Calculated properties

| formula | space group | case | method | remark | result |
|---|---|---|---|---|---|
| the gas-phase reaction ZnH(NiPr2) → ZnH(NHiPr) + propene | - | - | transition-state theory on CCSD(T)//PBE0-D3(BJ) | not checked against measurements | log10 of the high-pressure rate constant in s⁻¹ (200 °C) -15.8; log10 of the high-pressure rate constant in s⁻¹ (300 °C) -10.7; log10 of the high-pressure rate constant in s⁻¹ (400 °C) -7.1 |
| c-Si | - | (B_Si–Feᵢ) defect complex, charge +1, spin 2, about Cs symmetry, nucleus: Si with 4 Si at 2.36 to 2.42 Å and 1 Fe at 2.74 Å, 2.74 Å from the atom with the most spin | hybrid DFT (HSE06) | the isotropic part lacks core polarization | principal ²⁹Si hyperfine value (smallest in size) -5.28 MHz; principal ²⁹Si hyperfine value (middle in size) -6.98 MHz; principal ²⁹Si hyperfine value (largest in size) -10.2 MHz |
| clean Ru(0001) | - | reaction Ru(dmbd)(CO)3 → Ru(dmbd)(CO)2* + CO* (Ru(dmbd)(CO)3 = tricarbonyl(2,3-dimethylbutadiene)ruthenium) at a full inhibitor layer of butylphosphonic acid (bound by BuPO3H2 → PC4H10O3* + ½ H2; 5.7 per nm²), A = 1.57 nm², P = 10 Pa | transition-state theory on r2SCAN+rVV10 | not checked against measurements; a surface atom is drawn up, over an unknown barrier; from a constrained structure, not a true saddle; includes a rearrangement of the surface; other bonds change too; the reference layer relaxed to a lower form; the top may be a constrained point on the way into the layer; with estimated vibrations | Arrhenius activation energy of the reaction from the adsorbed state (250 °C) 6.31 eV; log10 of the prefactor of the reaction from the adsorbed state in s⁻¹ (250 °C) 11.7; log10 of the rate constant of the reaction from the adsorbed state in s⁻¹ (250 °C) -49.1; log10 of the reaction probability per collision (250 °C) -62.8 |
| rutile TiO₂ | P4₂/mnm, no. 136 | V_Ti defect, charge -3, spin 1/2, about C1 symmetry, nucleus: O with 2 Ti at 1.75 to 1.85 Å, 2.8 Å from the atom with the most spin | hybrid DFT (HSE06) | this charge is never the stable one | principal ¹⁷O hyperfine value (smallest in size) -0.53 MHz; principal ¹⁷O hyperfine value (middle in size) -0.76 MHz; principal ¹⁷O hyperfine value (largest in size) -11.0 MHz; core-polarization part of the isotropic ¹⁷O hyperfine coupling 3.21 MHz |
| aqueous F⁻ | - | singlet | ωB97M-V/SMD//B3LYP-D4 with no outer waters | - | HOMO energy -10.196 eV; LUMO energy (may be a diffuse state) 3.901 eV; continuum solvation energy -358.7 kJ/mol |
| bixbyite In₂O₃ | - | Ca_In defect, In site with C2 symmetry, charge state -1 | DFT (PBEsol) | - | on-site force constant of Ca (softest direction) 8.6 eV/Å²; on-site force constant of Ca (intermediate direction) 11.1 eV/Å²; on-site force constant of Ca (stiffest direction) 12.7 eV/Å² |
| Cu₂O(100) with bridging OH at an areal density of 5.6/nm², standing in for copper's native oxide | - | reaction O-H* + CoCp(CO)2 → O-Co(CO)2* + CpH (CoCp(CO)2 = dicarbonyl(cyclopentadienyl)cobalt), A = 1.43 nm², P = 10 Pa | transition-state theory on r2SCAN+rVV10 | this method missed its lab check on sticking probabilities; its electronic state is in doubt; with estimated vibrations | log10 of the prefactor of the reaction from the adsorbed state in s⁻¹ (250 °C) 12.0; log10 of the rate constant of the reaction from the adsorbed state in s⁻¹ (250 °C) -2.0 |
| the reaction RhH(CO)2* → Rh(CO)2* + H* on Rh(111) | - | - | optB88-vdW//rev-vdW-DF2 | this method puts whole depositions too far uphill | reaction energy (each species adsorbed separately) -0.11 eV |
| W substituting for Ru at the Σ3 (112)[11̄0] symmetric tilt grain boundary in RuAl with the CsCl structure | - | A = 0.87 nm² per solute | DFT (r2SCAN) | not checked against measurements; the host has moments that may be an artifact | Rice-Wang change in the work of separation per solute atom (negative if embrittling) (solute at its most stable site on either fracture surface) -0.57 eV; change in the work of separation per area (solute at its most stable site on either fracture surface) -0.10 J/m²; free-surface segregation energy from a substitutional site in bulk RuAl (negative if bound) (solute at its most stable site on either fracture surface) -1.26 eV |
| hydroxylated monoclinic ZrO₂(1̄11) facet bearing 4.5 bridging OH groups per square nanometer | - | reaction O-H* + Mo(NtBu)2(NMe2)2 → O-Mo(NtBu)(NHtBu)(NMe2)2* (Mo(NtBu)2(NMe2)2 = bis(tert-butylimido)bis(dimethylamido)molybdenum), slab cell with a surface area of 1.33 nm² | ωB97M-V//r2SCAN+rVV10 | r2SCAN+rVV10 missed its lab check on barriers | transition-state energy (relative to the separated reactants) -2.01 eV |
| Zn on Mo's site in free-standing monolayer 2H-MoSe2 | - | - | hybrid DFT (HSE06) | not checked against measurements | formation energy when neutral (from hcp Zn and bcc Mo) 4.84 eV |
| InGaZnO₄ (amorphous) | - | O atom (bonded to 3 In at 2.04 to 2.10 Å), non-defective cell, melt-quench realization 4 | r2SCAN with semicore states | such values missed their lab check; a learned potential made the glass | quadrupole coupling C_Q of ¹⁷O 5.02 MHz |